compound & case & method & remark & adiabatic electron affinity (AEA) [eV] & vertical detachment energy of the anion [eV] \\
\hline
gaseous SiHBr2I & name: dibromoiodosilane & CCSD(T)//ωB97X-D3(BJ) & not checked against measurements & 1.13 & 2.59 \\